Formula, Case, Method, Remark, Result
a-SiO2 (4.1 OH/nm²), "(cyclopentadienyl)tris(dimethylamido)hafnium adsorbed, 1.45 nm² surface unit cell", ωB97M-V//r²SCAN+rVV10, not checked against measurements; one patch of a glass that a learned potential made; the slab has a lower form, "energy of molecular adsorption, with negative values meaning bound -1.32 eV"
missing oxygen atom near the interface of o-Hf0.5Zr0.5O2(100) on a-SiO2, "site 4.5 Å inside orthorhombic Hf0.5Zr0.5O2, counted from interface 2, coordinated to 1 Hf and 2 Zr", HISS, one site in one model; shallow levels aren't counted, q_stable at E_F = E_VBM of orthorhombic Hf0.5Zr0.5O2 2 e; thermodynamically stable charge state at E_F = E_CBM of orthorhombic Hf0.5Zr0.5O2 -2 e
rutile TiO2, "fluorine atom occupying an oxygen lattice site, charge 0, spin 1/2, about Cs symmetry, nucleus: O with 3 Ti at 1.88 to 2.02 Å, 2.02 Å from the atom with the most spin", DD-PBE0 on HSE06 geometries, "the sign means little, as η is near 1", ¹⁷O NQCC 1.19 MHz
cubic In2O3, "complex formed by the oxygen self-interstitial and hydrogen in an interstitial position, charge 0, spin 1/2, about C1 symmetry, nucleus: In with 6 O at 2.17 to 2.24 Å, 2.64 Å from the atom with the most spin", DD-PBE0 on HSE06 geometries, this charge is never the stable one, NQCC of ¹¹⁵In 165 MHz; Voronoi spin population of the atom -0.004 electrons